KTlHg2Sb2 [P-3m1]
functional: r²SCAN
lowest zone-center optical phonon frequency (negative if imaginary): 17.94 cm-1

C10H8Br2Fe [P21]
functional: r²SCAN+D3(BJ)
lowest zone-center optical phonon frequency (negative if imaginary): 28.22 cm-1

Cu6NAsBi2 [Fm-3m]
functional: MACE-MPA-0 (machine-learned potential)
lowest zone-center optical phonon frequency (negative if imaginary): -26.24 cm-1

Ti4Ru [R-3m]
functional: SevenNet-0 (machine-learned potential)
lowest zone-center optical phonon frequency (negative if imaginary): 64.53 cm-1

BaRhAsO6 [P-31c]
functional: MACE-MPA-0 (machine-learned potential)
lowest zone-center optical phonon frequency (negative if imaginary): 54.66 cm-1

NiW3 [Fm-3m]
functional: GGA-PBEsol
lowest zone-center optical phonon frequency (negative if imaginary): 114.0 cm-1

silver yttrium molybdate [P-3m1]
functional: GGA-PBEsol
lowest zone-center optical phonon frequency (negative if imaginary): -46.76 cm-1
mean high-frequency relative permittivity: 3.777
mean long-wavelength refractive index: 1.943
double refraction (ne − no): -0.174

BaSrSbCl [R3m]
functional: SevenNet-0 (machine-learned potential)
lowest zone-center optical phonon frequency (negative if imaginary): 49.49 cm-1

KScSSe [R3m]
functional: GGA-PBEsol
lowest zone-center optical phonon frequency (negative if imaginary): 110.7 cm-1
mean high-frequency relative permittivity: 6.376
mean long-wavelength refractive index: 2.525
double refraction (ne − no): -0.512

ScInAl2O6 [P-3m1]
functional: MACE-MPA-0 (machine-learned potential)
lowest zone-center optical phonon frequency (negative if imaginary): 109.9 cm-1

HfZr2In [P4/mmm]
functional: GGA-PBEsol
lowest zone-center optical phonon frequency (negative if imaginary): 120.8 cm-1

Ni5CuIn9 [P31m]
functional: GGA-PBEsol
lowest zone-center optical phonon frequency (negative if imaginary): 46.86 cm-1

KLaTe4 [P4/nbm]
functional: r²SCAN
lowest zone-center optical phonon frequency (negative if imaginary): 28.27 cm-1

Ag2ZnSiSTe3 [Cm]
functional: PET-MAD-S 1.6 (machine-learned potential)
lowest zone-center optical phonon frequency (negative if imaginary): 41.06 cm-1

Tl2TiFCl4 [P4/mmm]
functional: SevenNet-l3i5 (machine-learned potential)
lowest zone-center optical phonon frequency (negative if imaginary): 19.93 cm-1

PtTi7 [Fm-3m]
functional: GFN1-xTB (tight binding)
lowest zone-center optical phonon frequency (negative if imaginary): 88.01 cm-1

ordered MgSe0.25S0.25Te0.5 [Aem2]
functional: optPBE-vdW
lowest zone-center optical phonon frequency (negative if imaginary): 44.16 cm-1

YSc3In2N6 [Amm2]
functional: PET-OMAD-S (machine-learned potential)
lowest zone-center optical phonon frequency (negative if imaginary): 119.1 cm-1

Na2FeC5N6H4O3 [Pnnm], -2% biaxial strain in the (001) plane
functional: r²SCAN
lowest zone-center optical phonon frequency (negative if imaginary): 17.59 cm-1

LiYO2 [P4/nmm]
functional: rev-vdW-DF2
lowest zone-center optical phonon frequency (negative if imaginary): 20.70 cm-1
strong-absorption onset (α = 10 μm⁻¹): 4.959 eV
optical reflectance for 589 nm light: 12.10 %
optical constant n at 589 nm: 2.067
k at 589 nm: 0.015
optical constant n at 193 nm: 2.397

PbTaNO2 [Imma]
functional: SevenNet-0 (machine-learned potential)
lowest zone-center optical phonon frequency (negative if imaginary): -131.0 cm-1

Cd5S2SeTe2 [I4mm]
functional: PET-MAD-S 1.6 (machine-learned potential)
lowest zone-center optical phonon frequency (negative if imaginary): 19.25 cm-1

TaMoC2 [P-6m2]
functional: HSE
lowest zone-center optical phonon frequency (negative if imaginary): 149.5 cm-1

IrSnTe [P21/c]
functional: SevenNet-l3i5 (machine-learned potential)
lowest zone-center optical phonon frequency (negative if imaginary): 28.71 cm-1

Hg3SeTe2 [I-4m2]
functional: GGA-PBEsol
lowest zone-center optical phonon frequency (negative if imaginary): 18.75 cm-1

SrAg4Sn [F-43m]
functional: GGA-PBEsol
lowest zone-center optical phonon frequency (negative if imaginary): 44.61 cm-1

Ni3Ag2Cu2 [C2/m]
functional: EAM (force field)
lowest zone-center optical phonon frequency (negative if imaginary): 89.81 cm-1

In3BAs2Sb2 [Pmm2]
functional: GGA-PBEsol
lowest zone-center optical phonon frequency (negative if imaginary): 26.48 cm-1

In2Al4As5P [P3m1]
functional: PET-MAD-S 1.6 (machine-learned potential)
lowest zone-center optical phonon frequency (negative if imaginary): 34.57 cm-1

La4SnSbTe2 [P2/m]
functional: GGA-PBEsol
lowest zone-center optical phonon frequency (negative if imaginary): 56.43 cm-1

LaCuCdAs2 [P3m1]
functional: GGA-PBEsol
lowest zone-center optical phonon frequency (negative if imaginary): 55.97 cm-1

NbMoPt6 [P4/mmm]
functional: MACE-MPA-0 (machine-learned potential)
lowest zone-center optical phonon frequency (negative if imaginary): 79.21 cm-1